DFT results

bilayer of H-MoSeTe (Se-Mo-Te from the bottom) on H-MoSeTe (Te-Mo-Se from the bottom) sliding from AbA BaB to AbA CbC stacking, registry given bottom first, anions in caps by optB86b-vdW (remark: not checked against measurements) -> lattice constant set equal to that of the freestanding monolayer 3.405 Å
bilayer of GaSe-type GaInS2 (S-In-Ga-S from the bottom) on GaSe sliding from AbbA BaaB to AbbA CbbC stacking, site order bottom to top, uppercase = anion, coherently strained layers by rev-vdW-DF2 (remark: not checked against measurements) -> a-axis lattice constant 3.759 Å, change in the potential step ΔV = V(vacuum above) − V(vacuum below) 7.5 mV, switchable 2D polarization (half the absolute change in out-of-plane dipole moment per unit area) 0.033 pC/m
PtSSe-on-SnS2 bilayer, with the PtSSe layer ordered S-Pt-Se upward, going from AbC AbC to AbC BcA stacking by sliding, site order bottom to top, uppercase = anion, coherently strained layers by optB86b-vdW (remark: not checked against measurements) -> a-axis lattice constant 3.646 Å, change in the potential step ΔV = V(vacuum above) − V(vacuum below) 108.7 mV, switchable 2D polarization (half the absolute change in out-of-plane dipole moment per unit area) 0.481 pC/m
bilayer of GaSe-type Ga2SSe (Se-Ga-Ga-S from the bottom) on GaS sliding from AbbA BccB to AbbA CaaC stacking, site order bottom to top, uppercase = anion, coherently strained layers by optB86b-vdW (remark: not checked against measurements) -> a-axis lattice constant 3.636 Å, change in the potential step ΔV = V(vacuum above) − V(vacuum below) 37.3 mV, switchable 2D polarization (half the absolute change in out-of-plane dipole moment per unit area) 0.165 pC/m
bilayer of WSiGeN4 (N-Ge-N-W-N-Si-N from the bottom) on WSiGeN4 (N-Si-N-W-N-Ge-N from the bottom) sliding from AbBcBbA BcCaCcB to AbBcBbA CaAbAaC stacking, registry given bottom first, anions in caps by rev-vdW-DF2 (remark: not checked against measurements) -> lattice constant set equal to that of the freestanding monolayer 2.959 Å, change in the potential step ΔV = V(vacuum above) − V(vacuum below) -162.3 mV, switchable 2D polarization (half the absolute change in out-of-plane dipole moment per unit area) 0.719 pC/m, τ_max for interlayer sliding 476 MPa, monolayer C11^2D 506.7 N/m, monolayer C12^2D 146.4 N/m
bilayer of GaSe-type GaInS2 (S-Ga-In-S from the bottom) on HfSe2 sliding from AbC AccA to AbC BaaB stacking, site order bottom to top, uppercase = anion, coherently strained layers by optB86b-vdW (remark: not checked against measurements) -> a-axis lattice constant 3.726 Å, change in the potential step ΔV = V(vacuum above) − V(vacuum below) -76.9 mV, switchable 2D polarization (half the absolute change in out-of-plane dipole moment per unit area) 0.341 pC/m
parallel GaSe bilayer along the AbbA BccB → AbbA CaaC sliding path, compressed along the stacking direction at 1 GPa, stacking written bottom first, anions in caps by rev-vdW-DF2 (remark: not checked against measurements) -> lattice constant set equal to that of the freestanding monolayer 3.783 Å, change in the potential step ΔV = V(vacuum above) − V(vacuum below) 67.4 mV, switchable 2D polarization (half the absolute change in out-of-plane dipole moment per unit area) 0.298 pC/m, monolayer C11^2D 72.4 N/m, monolayer C12^2D 16.2 N/m
a bilayer of MoSiGeN4 (N-Ge-N-Mo-N-Si-N from the bottom) on MoSi2N4 sliding from AbBcBbA BcCaCcB to AbBcBbA CaAbAaC stacking, sites lettered from the bottom, anions in capitals, strained to a common lattice by optB86b-vdW (remark: not checked against measurements) -> a-axis lattice constant 2.927 Å, change in the potential step ΔV = V(vacuum above) − V(vacuum below) -219.9 mV, switchable 2D polarization (half the absolute change in out-of-plane dipole moment per unit area) 0.974 pC/m, peak interlayer shear stress (out of AbBcBbA BcCaCcB stacking) 558 MPa
parallel bilayer of MgBr2 sliding from AbC AbC to AbC BcA stacking, registry given bottom first, anions in caps by rev-vdW-DF2 (remark: not checked against measurements) -> lattice constant set equal to that of the freestanding monolayer 3.833 Å
ZrSSe-on-ZrS2 bilayer, with the ZrSSe layer ordered Se-Zr-S upward, going from AbC AbC to AbC BcA stacking by sliding, site order bottom to top, uppercase = anion, coherently strained layers by DFT-LDA (remark: not checked against measurements) -> a-axis lattice constant 3.631 Å, change in the potential step ΔV = V(vacuum above) − V(vacuum below) 59.4 mV, switchable 2D polarization (half the absolute change in out-of-plane dipole moment per unit area) 0.263 pC/m, sliding barrier out of AbC AbC stacking 46.48 meV per unit cell, area-normalised sliding barrier from the AbC AbC stacking 4.070 meV Å⁻², interlayer slip barrier from AbC BcA stacking 0.73 meV per unit cell
bilayer of SnSSe (Se-Sn-S from the bottom) on GaSe sliding from AbbA BaC to AbbA CbA stacking, site order bottom to top, uppercase = anion, coherently strained layers by rev-vdW-DF2 (remark: not checked against measurements) -> a-axis lattice constant 3.771 Å, change in the potential step ΔV = V(vacuum above) − V(vacuum below) 25.5 mV, switchable 2D polarization (half the absolute change in out-of-plane dipole moment per unit area) 0.113 pC/m
bilayer of GaSe-type GaInSe2 (Se-In-Ga-Se from the bottom) on ZrSe2 sliding from AbC AbbA to AbC BccB stacking, site order bottom to top, uppercase = anion, coherently strained layers by DFT-LDA (remark: not checked against measurements) -> a-axis lattice constant 3.766 Å, change in the potential step ΔV = V(vacuum above) − V(vacuum below) -67.2 mV, switchable 2D polarization (half the absolute change in out-of-plane dipole moment per unit area) 0.298 pC/m, interlayer sliding barrier for sliding away from AbC AbbA stacking 28.14 meV per unit cell, area-normalised sliding barrier out of AbC AbbA stacking 2.291 meV Å⁻², activation energy for interlayer sliding from AbC BccB stacking 4.95 meV per unit cell
bilayer of H-MoSTe (S-Mo-Te from the bottom) sliding from AbA BaB to AbA CbC stacking, registry given bottom first, anions in caps by optB86b-vdW (remark: not checked against measurements) -> lattice constant set equal to that of the freestanding monolayer 3.339 Å
bilayer of BiTeI (I-Bi-Te from the bottom) on BiTeI (Te-Bi-I from the bottom) sliding from AbC AcB to AbC BaC stacking, registry given bottom first, anions in caps by rev-vdW-DF2 (remark: not checked against measurements) -> lattice constant set equal to that of the freestanding monolayer 4.354 Å, change in the potential step ΔV = V(vacuum above) − V(vacuum below) -12.3 mV, switchable 2D polarization (half the absolute change in out-of-plane dipole moment per unit area) 0.054 pC/m, monolayer C11^2D 28.5 N/m, monolayer C12^2D 8.0 N/m
parallel bilayer of GaSe-type AlS on PtS2 sliding from AbC AbbA to AbC BccB stacking, site order bottom to top, uppercase = anion, coherently strained layers by r²SCAN+rVV10 (remark: not checked against measurements) -> a-axis lattice constant 3.542 Å, in-plane biaxial strain of the PtS2 layer 0.41 %, biaxial strain of the GaSe-type AlS layer -0.42 %, change in the potential step ΔV = V(vacuum above) − V(vacuum below) -107.8 mV, switchable 2D polarization (half the absolute change in out-of-plane dipole moment per unit area) 0.477 pC/m, interlayer binding energy (in AbC BccB stacking) 16.28 meV/Å²
single CuInP2S6-type layer of AgBiP2S6, relaxed from a polar start, dipole pointing up by r²SCAN+rVV10 (remark: it has no polar well) -> a-axis lattice constant 6.368 Å
bilayer of GaSe-type GaInTe2 (Te-Ga-In-Te from the bottom) on GaSe-type GaInTe2 (Te-In-Ga-Te from the bottom) sliding from AbbA BccB to AbbA CaaC stacking, registry given bottom first, anions in caps by r²SCAN+rVV10 (remark: not checked against measurements) -> lattice constant set equal to that of the freestanding monolayer 4.176 Å, magnitude of the electrostatic potential step across a lone GaSe-type GaInTe2 layer on this lattice 0.125 V, change in the potential step ΔV = V(vacuum above) − V(vacuum below) 96.5 mV, switchable 2D polarization (half the absolute change in out-of-plane dipole moment per unit area) 0.427 pC/m, interlayer binding energy Eb 14.32 meV Å⁻², interlayer slip barrier 21.11 meV per unit cell
stack of 6 WS2 monolayers in AbA BcB CaC BcB CaC AbA order, registry given bottom first, anions in caps by DFT-LDA (remark: not checked against measurements) -> lattice constant set equal to that of the freestanding monolayer 3.131 Å, dipole potential step (upper vacuum relative to lower vacuum) -239.3 mV, P_2D (out of plane, positive upward) -2.119 pC/m
bilayer of GaSe-type Ga2SSe (S-Ga-Ga-Se from the bottom) on GaSe sliding from AbbA BccB to AbbA CaaC stacking, site order bottom to top, uppercase = anion, coherently strained layers by rev-vdW-DF2 (remark: not checked against measurements) -> a-axis lattice constant 3.736 Å, change in the potential step ΔV = V(vacuum above) − V(vacuum below) 30.0 mV, switchable 2D polarization (half the absolute change in out-of-plane dipole moment per unit area) 0.133 pC/m
antiparallel CdI2-type CaCl2 bilayer, sliding path from AbC AcB stacking to AbC BaC stacking, registry given bottom first, anions in caps by rev-vdW-DF2 (remark: not checked against measurements) -> lattice constant set equal to that of the freestanding monolayer 4.076 Å, change in the potential step ΔV = V(vacuum above) − V(vacuum below) 136.4 mV, switchable 2D polarization (half the absolute change in out-of-plane dipole moment per unit area) 0.604 pC/m, τ_max for interlayer sliding 235 MPa, monolayer C11^2D 26.3 N/m, monolayer C12^2D 4.8 N/m
parallel bilayer of CdI2-type ZnBr2 on SnS2 sliding from AbC AbC to AbC BcA stacking, site order bottom to top, uppercase = anion, coherently strained layers by optB86b-vdW (remark: not checked against measurements) -> a-axis lattice constant 3.694 Å, change in the potential step ΔV = V(vacuum above) − V(vacuum below) -33.5 mV, switchable 2D polarization (half the absolute change in out-of-plane dipole moment per unit area) 0.148 pC/m
parallel bilayer of Bi2SeTe2 sliding from AbCaB CaBcA to AbCaB AbCaB stacking, registry given bottom first, anions in caps by DFT-LDA (remark: not checked against measurements) -> lattice constant set equal to that of the freestanding monolayer 4.226 Å, sliding barrier (out of AbCaB CaBcA stacking) 68.05 meV per unit cell, sliding barrier per area (out of AbCaB CaBcA stacking) 4.399 meV/Å², sliding barrier (out of AbCaB AbCaB stacking) 13.58 meV per unit cell, peak interlayer shear stress (out of AbCaB CaBcA stacking) 837 MPa